Computed values

| formula | system | method | remark | Bader partial charge on the reacting W atom in the transition-state structure [e] | Bader partial charge on the reacting C atom in the transition-state structure [e] | Bader partial charge on the reacting H atom in the transition-state structure [e] |
|---|---|---|---|---|---|---|
| clean W(110) | reaction Hf(NMe2)4 → C8H23HfN4* + H* (by C-H scission; Hf(NMe2)4 = tetrakis(dimethylamido)hafnium) at a full inhibitor layer of iodoethane (bound by EtI → C2H4* + I* + ½ H2; 2.7 per nm²), less one molecule per cell,, cell footprint 1.48 nm² | r2SCAN+rVV10 | the inhibitors move aside, over an unknown barrier; the reference layer relaxed to a lower form | 0.25 | 0.07 | -0.15 |